Calculated properties

transition-state theory on HSE06-D3(BJ)//r2SCAN+rVV10 predicts that the reaction O-AlMeCl* + O3 → O-AlCl(CH2-OOOH)* (oxidant's insertion; following O-H* + AlMe2Cl → O-AlMeCl* + CH4; the grafted Al is bonded to one O and one OH of the surface) on α-cristobalite SiO$_{2}$(101) with 4.9 Q3 silanols (single Si-OH) per nm² (lateral cell area of 1.63 nm²) (remark: not checked against measurements; one determinant describes ozone poorly; the saddle may be that of another motion) has a log10 of the reaction rate per free site in s⁻¹ from the gas at 1 Torr and 100 °C of -2.1, a log10 of the reaction rate per free site in s⁻¹ from the gas at 1 Torr and 200 °C of -1.2, a log10 of the reaction rate per free site in s⁻¹ from the gas at 1 Torr and 300 °C of -0.6, a log10 of the reaction rate per free site in s⁻¹ from the gas at 1 Torr and 400 °C of -0.1, a log k (base 10, s⁻¹) referenced to the adsorbed state, T = 100 °C of 5.1 and a log k (base 10, s⁻¹) referenced to the adsorbed state, T = 200 °C of 6.6.